According to DFT-LDA, NiHf6As2 [P-62m, No. 189] (at the lattice parameters of Ti6NiAs2) has a calculated band gap of 0.00 eV. According to HSE06+D3(BJ), Zr2VS4Se2 [P3m1] (remark: doubtful) has a calculated band gap of 0.28 eV. At the hybrid DFT (HSE06) level, Zn3SiO [Imma, No. 74] shows a calculated band gap of 0.00 eV. According to r2SCAN+D3(BJ), C4Cl3CoO4Si [R3, No. 146] (uniaxially strained by -0.75% along [11-20]) has a calculated band gap of 4.12 eV. At the DFT (r2SCAN) level, Ag2Nb [Immm, No. 71] shows a calculated band gap of 0.00 eV. According to hybrid DFT (HSE06), Ru6MoCr [P-6m2, No. 187] (uniaxially strained by +2% along [11-20]) (remark: doubtful: the cell isn't fully relaxed) has a calculated band gap of 0.00 eV. According to hybrid DFT (HSE06), Li2ThBi2 [P-3m1] (at 1 GPa) has a calculated band gap of 0.63 eV. According to SCAN, ordered PbSn0.5Si0.5Sb2 [I-4, No. 82] has a calculated band gap of 0.00 eV. At the r2SCAN0 level, zinc-blende CdS [F-43m] shows a calculated band gap of 3.10 eV. In the lab, it shows a band gap of 2.4 eV (sphalerite). At the PBEsol+DMFT level, AgTiLaN [Cmcm, No. 63] (at the lattice parameters of LaZrAgN) shows a calculated band gap of 0.00 eV. According to hybrid DFT (HSE06), SrMnCdP [P4/nmm] has a calculated band gap of 0.00 eV. At the hybrid DFT (HSE06) level, AlIn5As4Sb2 [Pmm2, No. 25] shows a calculated band gap of 0.45 eV. At the hybrid DFT (HSE06) level, NiCaO2 [P4/mmm, No. 123] (at p = 8 GPa) (remark: doubtful) shows a calculated band gap of 1.57 eV. At the hybrid DFT (HSE06) level, FeLa2LiO6 [R-3, No. 148] (biaxial ε∥ = -3%, (11-20) plane) (remark: not the ground state; doubtful: two programs disagree under PBEsol) shows a calculated band gap of 2.41 eV. At the r2SCAN+rVV10 level, Mg2Ge5ZnO8 [P4mm, No. 99] (at p = 2 GPa) shows a calculated band gap of 0.39 eV. At the DFT (r2SCAN) level, BeMn3Te4 [P-4m2] (+0.75% uniaxial strain along [110]) shows a calculated band gap of 1.61 eV. At the hybrid DFT (HSE06) level, BaSb2O6 [C2/c, No. 15] shows a calculated band gap of 4.17 eV. At the hybrid DFT (HSE06) level, Zr5Sc [Cm, No. 8] (at p = 2 GPa) shows a calculated band gap of 0.00 eV. According to DFT-LDA, Mn3Si [Pm-3n, No. 223] has a calculated band gap of 0.00 eV. Measurements on Mn3Si (Fm-3m) find a band gap of 0 eV (metallic, no gap). At the PBE0@PBE level, AlB5N6 [P3m1, No. 156] (under biaxial strain of -3.6% in the (10-10) plane, other dimensions fixed) shows a calculated band gap of 5.36 eV. At the hybrid DFT (HSE06) level, ScSi [Pnma, No. 62] shows a calculated band gap of 0.00 eV. Experiment gives ScSi (Cmcm) a band gap of 0 eV (metallic, no gap). At the DFT (r2SCAN) level, In4BP2As3 [R3m, No. 160] shows a calculated band gap of 0.00 eV. At the DFT (r2SCAN) level, AgAu7CuSn2 [Cm] (-2.25% uniaxial strain along [100], other dimensions held) shows a calculated band gap of 0.00 eV. At the BEEF-vdW level, ordered Mg0.2Hg0.8S0.4Se0.6 [R3m, No. 160] shows a calculated band gap of 0.00 eV. At the DFT (PBEsol) level, ScBN2 [C2/m, No. 12] shows a calculated band gap of 0.00 eV. According to PBEsol+DMFT, InRuGa [Cmcm] has a calculated band gap of 0.00 eV. According to DFT (r2SCAN), Co2W [Fd-3m, No. 227] (AFM, alternating (001) planes) has a calculated band gap of 0.00 eV. According to DFT (PBEsol), K3MgZn2Sb3O12 [C2] has a calculated band gap of 2.24 eV. At the PBEsol+D3(BJ) level, Bi2SnGaAl [P4/nmm, No. 129] shows a calculated band gap of 0.00 eV. According to vdW-DF-C09, ordered Ga0.2Al0.8As [I-4m2, No. 119] has a calculated band gap of 1.48 eV. At the DFT (PBEsol) level, Cu2ScYO4 [P-3m1, No. 164] (under biaxial strain of -3.6% in the (0001) plane, other dimensions fixed) shows a calculated band gap of 2.44 eV. At the GW (G0W0 from PBEsol) level, Co [Fm-3m] shows a calculated band gap of 0.00 eV. Experiment gives it a band gap of 0 eV (A1, metallic, no gap).